DFT results

When Zr3N3ICl3 in C2/m is calculated with HSE06 hybrid DFT, the calculated band gap is 1.68 eV.
We ran r2SCAN meta-GGA on C14 HfAl2 in P63/mmc and found that its magnetic moment is 0.00 μB/atom.
We ran r2SCAN meta-GGA on LuU4O4S5 in I4/mmm (remark: the magnetic order is undecided) and found that its magnetic moment is 0.63 μB/atom.
When O2H4SeBr2 in P1 is calculated with r2SCAN+D4, the volume is 17.6 Å³/atom.
We ran HSE06 hybrid DFT on Tl4Ge3Te8 in C2 and found that its calculated band gap is 0.46 eV.
We ran r2SCAN meta-GGA on CaZn2F6 in C2/m and found that its volume is 13.5 Å³/atom.
When CsVOF3 in P4212 is calculated with r2SCAN+rVV10, the magnetic moment is 0.00 μB/atom.
When CaCu2 in Imma is calculated with DFT (PBEsol), the volume is 17.7 Å³/atom.